r2SCAN+rVV10 predicts that the reaction Cl* + H* → HCl(g) (recombinative desorption) at two neighbouring rebonded atoms at a step's foot (Si-Cl and Si-H) on otherwise Cl-terminated Si(001)-(2×1) with rebonded SB steps (A = 4.73 nm² per surface cell) (remark: the saddle may be that of another motion) has a d(Cl–H) at the TS (bond formed) of 1.29 Å, a TS bond length of the Si–H bond that is cleaved of 3.76 Å, a TS bond length of the Si–Cl bond that is cleaved of 2.54 Å and a minimum possible magnitude of the imaginary frequency at the saddle point of 257 cm⁻¹.